formula & symmetry & case & functional & result \\
\hline
Ba2Y2O5 & C2/m & -1.5% uniaxial strain along [100] & r²SCAN & energy relative to the unstrained cell 1.452 meV/atom; uniaxial stress, positive in tension -1.794 GPa \\
Hf2Ti2O & P4/mmm & -1% uniaxial strain along [110] & PET-OMAD-S (machine-learned potential) & energy relative to the unstrained cell 0.792 meV/atom; uniaxial stress, positive in tension -1.709 GPa \\
Cd3ZnSe4 & Amm2 & +3.6% shear strain between [010] and [100] & r²SCAN & energy relative to the unstrained cell 1.126 meV/atom; shear stress 0.368 GPa \\
dhcp Pd & P63/mmc & +1.6% uniaxial strain along [11-20] & MEAM (force field) & energy relative to the unstrained cell 1.630 meV/atom; uniaxial stress, positive in tension 2.123 GPa \\
InGa3P4 & P3m1 & -3.6% biaxial strain in the (10-10) plane, other dimensions held & r²SCAN & energy relative to the unstrained cell 38.43 meV/atom; mean in-plane stress, positive in tension -8.555 GPa \\
Cs2PdH4 & P42/mnm & +2.4% uniaxial strain along [001] & r²SCAN & energy relative to the unstrained cell 0.551 meV/atom; uniaxial stress, positive in tension 0.301 GPa \\
rhombohedral lanthanum gallate & R-3c & +3.6% uniaxial strain along [1-100] & PET-OMat-S (machine-learned potential) & energy relative to the unstrained cell 9.146 meV/atom; uniaxial stress, positive in tension 6.540 GPa \\
Al2PAs & P3m1 & -1.2% biaxial strain in the (0001) plane & PET-OMAD-S (machine-learned potential) & energy relative to the unstrained cell 3.374 meV/atom; mean in-plane stress, positive in tension -2.123 GPa \\
MgCd3S3Se & P3m1 & -2.4% biaxial strain in the (0001) plane & PBEsol & energy relative to the unstrained cell 8.258 meV/atom; mean in-plane stress, positive in tension -2.228 GPa \\
tantalum pentoxide & Pmmn & -1% biaxial strain in the (001) plane & PET-OMat-S (machine-learned potential) & energy relative to the unstrained cell 4.235 meV/atom; mean in-plane stress, positive in tension -4.809 GPa \\
AlBP2 & R3m & +3.6% shear strain between [1-100] and [0001] & r²SCAN & energy relative to the unstrained cell 4.350 meV/atom; shear stress 2.393 GPa \\
bismuth oxytelluride & I4/mmm & -1.6% biaxial strain in the (110) plane & r²SCAN & energy relative to the unstrained cell 5.246 meV/atom; mean in-plane stress, positive in tension -2.672 GPa \\
GeSiO4 & Cmmm & +4.5% shear strain between [001] and [100] & LDA & energy relative to the unstrained cell 11.92 meV/atom; shear stress 10.10 GPa \\
aluminum niobate & Cmmm & -3% uniaxial strain along [100] & PBEsol & energy relative to the unstrained cell 18.30 meV/atom; uniaxial stress, positive in tension -18.98 GPa \\
Sn7Se2Te5 & C2/m & +3% shear strain between [100] and [010] & LDA & energy relative to the unstrained cell 4.789 meV/atom; shear stress 1.762 GPa \\
silver aluminum telluride & Pmn21 & +1.6% biaxial strain in the (100) plane & r²SCAN & energy relative to the unstrained cell 3.424 meV/atom; mean in-plane stress, positive in tension 1.103 GPa \\
gamma-InSe & R3m & -0.8% uniaxial strain along [11-20] & r²SCAN+D3(BJ) & energy relative to the unstrained cell 0.375 meV/atom; uniaxial stress, positive in tension -0.499 GPa \\
VMnAl2 & F-43m & -2% uniaxial strain along [110] & PET-OMat-S (machine-learned potential) & energy relative to the unstrained cell 2.244 meV/atom; uniaxial stress, positive in tension -2.707 GPa \\
chalcopyrite AgInSe2 & I-42d & -3% uniaxial strain along [110] & GAM & energy relative to the unstrained cell 3.404 meV/atom; uniaxial stress, positive in tension -1.133 GPa \\
LiCuInAlTe4 & I-4 & +3% uniaxial strain along [110] & PBEsol & energy relative to the unstrained cell 3.759 meV/atom; uniaxial stress, positive in tension 1.349 GPa \\
MoPd4 & I4/m & +2% biaxial strain in the (001) plane & SevenNet-l3i5 (machine-learned potential) & energy relative to the unstrained cell 3.465 meV/atom; mean in-plane stress, positive in tension 1.717 GPa \\
rhombohedral β-CuCNS & - & +2% uniaxial strain along [11-20] & BLYP & energy relative to the unstrained cell 0.744 meV/atom; uniaxial stress, positive in tension 0.624 GPa \\
Zr2Pt2GaSb & I-42d & +2.4% uniaxial strain along [110] & PBEsol & energy relative to the unstrained cell 6.277 meV/atom; uniaxial stress, positive in tension 4.156 GPa \\
CaIrO3-type magnesium metagermanate & - & -2% biaxial strain in the (010) plane & rMS-RPBEl & energy relative to the unstrained cell 12.30 meV/atom; mean in-plane stress, positive in tension -9.575 GPa \\
In3AlP3Sb & R3m & +3.38% shear strain between [0001] and [11-20] & PET-OMat-S (machine-learned potential) & energy relative to the unstrained cell 2.417 meV/atom; shear stress 0.832 GPa \\
Ge3Si2 & R-3m & +4.5% biaxial strain in the (0001) plane, other dimensions held & GFN1-xTB (tight binding) & energy relative to the unstrained cell 43.93 meV/atom; mean in-plane stress, positive in tension 5.700 GPa \\
Ga5P3Sb2 & R3m & +1.6% uniaxial strain along [11-20] & PBEsol & energy relative to the unstrained cell 1.758 meV/atom; uniaxial stress, positive in tension 1.464 GPa \\
B4N2PAs & R3m & +1.6% uniaxial strain along [11-20] & GFN1-xTB (tight binding) & energy relative to the unstrained cell 2.499 meV/atom; uniaxial stress, positive in tension 5.225 GPa \\
Cd4Hg2STe5 & P3m1 & +2% biaxial strain in the (0001) plane, other dimensions held & PBEsol & energy relative to the unstrained cell 7.621 meV/atom; mean in-plane stress, positive in tension 1.788 GPa \\
SnSiO4 & I-4 & +3% biaxial strain in the (001) plane & r²SCAN & energy relative to the unstrained cell 1.980 meV/atom; mean in-plane stress, positive in tension 0.813 GPa \\
Cd4MgZnSe5Te & Cm & -3% biaxial strain in the (001) plane, other dimensions held & LDA & energy relative to the unstrained cell 19.54 meV/atom; mean in-plane stress, positive in tension -4.065 GPa \\
stannite Cu2ZnGeTe4 & - & -0.75% uniaxial strain along [100] & PET-MAD-S 1.6 (machine-learned potential) & energy relative to the unstrained cell 0.198 meV/atom; uniaxial stress, positive in tension -0.304 GPa \\